Q: What does LAK give for Bi2CdSr2 (space group Cmc21)?
A: The hole effective mass mh* harmonically averaged over directions is 0.112 mₑ.

Q: What does LDA give for Al4Nb2Y (space group I4/mmm)?
A: The DOS within ~0.2 eV of EF is 0.575 states/eV per atom.

Task: estimate the HSEsol result for VMoN (space group Imma).
Answer: DOS within ~0.2 eV of EF 0.277 states/eV per atom

Task: estimate the PBEsol result for AlO8ScTa2 (space group P2/m).
Answer: hole effective mass mh* harmonically averaged over directions 1.858 mₑ, shear modulus (VRH average) 107.6 GPa, VRH Young's modulus 276.6 GPa, Poisson's ratio (Voigt–Reuss–Hill average) 0.285 and speed of sound (longitudinal, polycrystalline) 7.143 km s⁻¹

Q: What does r²SCAN give for SrHfV2O8 (space group C2/m)?
A: The ΔHf is -3.1 eV per atom.

Task: estimate the MEAM (force field) result for Pd2V (space group Immm) (uniaxial [001] strain of -1.6%).
Answer: strain energy per atom 2.400 meV atom⁻¹ and uniaxial tensile stress (negative in compression) -3.465 GPa

Task: estimate the PET-MAD-S 1.6 (machine-learned potential) result for AlC2Hf (space group P4/mmm).
Answer: volume per atom 11 Å³ per atom

Task: estimate the HSE12s result for Co3NiRh2 (space group C2/m) (under uniaxial strain of +2% in the [001] direction, other dimensions fixed).
Answer: net spin moment 1.7 Bohr magnetons per atom

Task: estimate the PET-OMat-S (machine-learned potential) result for Ge4MoSi4WZr2 (space group C222).
Answer: ΔHf -0.3 eV per atom

Q: What does r²SCAN give for GeSb2Se2Te2 (space group R-3m) (-2% biaxial strain in the (10-10) plane)?
A: The lattice constant a is 4.197 angstrom, the unit-cell parameter c is 37.63 angstrom, the density is 6.462 g/cc, the average distance from each atom to its closest neighbor is 2.883 angstrom, the shortest Se–neighbor distance in the first coordination shell is 2.792 angstrom and the largest Se–ligand distance in the first coordination shell is 3.141 angstrom.

Task: estimate the r²SCAN result for Hf2N2Se (space group P63/mmc) ((0001) plane strained biaxially by -0.75%).
Answer: lowest zone-center optical phonon frequency (negative if imaginary) 51.72 cm⁻¹

Task: estimate the SCAN result for NaBeAs (space group P4/nmm) (remark: doubtful).
Answer: effective mass of electrons 0.36 mₑ

Q: What does r²SCAN give for TaCo5 (space group Cmmm) (on the lattice of TaRh5)?
A: The net spin moment is 1.3 Bohr magnetons per atom.

Task: estimate the HSE06 result for In5NP4 (space group R3m) (-3% uniaxial strain along [0001]).
Answer: calculated minimum direct energy gap 0.207 eV

Q: What does SevenNet-l3i5 (machine-learned potential) give for Cu2InSb (space group Pmmm) (remark: doubtful: it relaxed to a cell whose proportions differ from the given one's by over 8%)?
A: The lowest zone-center optical phonon frequency (negative if imaginary) is -30.94 cm⁻¹.

Q: What does HSE06 give for OSe3Te (space group P1) ((010) plane strained biaxially by +1%) (remark: without LO-TO splitting)?
A: The maximum zone-center phonon frequency (no LO-TO splitting) is 752 cm⁻¹.